Computed values

Task: estimate the r2SCAN on HSE06 geometries result for N_O in ferroelectric orthorhombic hafnium oxide (charge +2, spin 1/2, on the O site with 3 Hf at a mean 2.10 Å, about C1 symmetry, nucleus: Hf with 7 O at 2.03 to 2.42 Å, 3.22 Å from the atom with the most spin) (remark: the electron may be partly the host's own; the isotropic part lacks core polarization).
Answer: isotropic ¹⁷⁷Hf hyperfine coupling a 19.1 MHz and axial ¹⁷⁷Hf hyperfine coupling b (A∥ = a + 2b) 2.09 MHz